Compound; Symmetry; Case; Method; Remark; Result
RbTl4Br5; Immm; -; rev-vdW-DF2; -; ΔH_f -1.04 eV atom⁻¹
TiOF; Pmn2_1; element: Ti; PBEsol+U+V; -; "average linear-response Hubbard U 5.58 eV; metal–ligand Hubbard ⟨V⟩ (LR) 1.20 eV; fraction of d character at the top of the valence band in PBEsol+U+V 74 %"
SrSi6; Cmcm; -; r²SCAN; -; ΔH_f -0.08 eV atom⁻¹
Li2CoFe3O6; C2; -; r2SCAN+U; -; net magnetization 0.00 Bohr magnetons per atom
Li2MnO2; C2; -; HSE; -; calculated minimum direct energy gap 2.70 eV
Sr2TeOF6; Cc; -; r²SCAN; -; calculated E_gap 4.76 eV
Y3Pt7Be2; R-3m; -; GGA-PBE; -; atomic volume 17.1 A^3/atom
CsTl2LuF6; P21/c; -; GGA-PBE; -; atomic volume 22.7 A^3/atom
SrNiRhSi2; I-4m2; -; r²SCAN; -; "density 5.86 g/cm³; energy relative to competing phases 59 meV per atom; cohesive energy E_c 4.97 eV atom⁻¹; N(E_F) 0.65 per eV per atom"
CaBeF4; I4_1/a; -; PBEsol, Reuss's bound at 300 K; -; Reuss-averaged bulk modulus at 300 K (PBEsol) 81 GPa
Li4Mn2P3; Imm2; -; r²SCAN; the magnetic order is undecided; net magnetization 0.00 Bohr magnetons per atom
Pb5Br4F6; I4/mmm; -; r²SCAN; -; net magnetization 0.00 Bohr magnetons per atom
Ru2Br3Cl12; P-1; -; r2SCAN+rVV10; -; "density 3.03 g/cm³; energy relative to competing phases 32 meV per atom; cohesive energy E_c 2.47 eV atom⁻¹; N(E_F) 0.41 per eV per atom"
GeH4; P2_1/c; -; r2SCAN+D4; -; "density 1.91 g/cm³; energy relative to competing phases 100 meV per atom"
scacchite (MnCl2); R-3m; gap: HSE06, wavelength: 589, thickness: 500; an independent-particle absorption spectrum (r2SCAN+U+rVV10, shifted to HSE06's gap); -; Abbe's number 41.0
Cs2LiIr(CN)6; Fm-3m; -; r2SCAN+rVV10; -; net magnetization 0.00 Bohr magnetons per atom
NiPuCl6; R-3; -; r2SCAN+U; -; net magnetization 0.25 Bohr magnetons per atom
GdBi(PO4)2; I-4m2; -; r²SCAN; the magnetic order is undecided; "site magnetic moment (max.) 6.89 μ_B; magnetization 0.53 T; energy change from FM to the most stable non-FM ordering 0.0 meV per magnetic atom"
YSc2B6; P6/mmm; -; r²SCAN; -; ΔH_f -0.80 eV atom⁻¹
LiTaWO6; R3; -; DD-r2SCANH with spin-orbit coupling; -; DD-r2SCANH minimum direct gap minus fundamental gap 0.05 eV
BeAl2S4; Pc; -; r²SCAN; -; ΔH_f -1.24 eV atom⁻¹
FeCo5Pt2; P4/mmm; -; r²SCAN; -; "density 12.51 g/cm³; energy relative to competing phases 42 meV per atom; cohesive energy E_c 5.08 eV atom⁻¹; N(E_F) 0.69 per eV per atom"
KAu5S4; I4/m; -; HSE; -; calculated E_gap 1.80 eV
RaBaTe2; P4/mmm; -; HSEsol; -; net magnetization 0.00 Bohr magnetons per atom